{"compound": "single boron solute atom on a substitutional site 4.6 Å below the (111) surface of platinum", "system": "B relaxes off the site", "method": "rev-vdW-DF2", "remark": "this method missed its lab check on pure metals", "substitution energy (B taken from gaseous BH3 minus 3/2 H2, Pt returned to solid Pt) [eV]": -0.90}
{"compound": "heavily As-doped Si3Ge (P-4m2) with 1.56% substitution on the Ge sublattice (1.9×10²⁰ cm⁻³)", "system": "ordered alloy, periodic array of neutral dopants, at the undoped r2SCAN lattice, no spin-orbit coupling", "method": "TASK on r2SCAN geometries", "remark": "not checked against measurements; the sampled k-points may miss some valleys", "Fermi level above the conduction band edge (undoped host with as many electrons in jellium) [eV]": 0.269}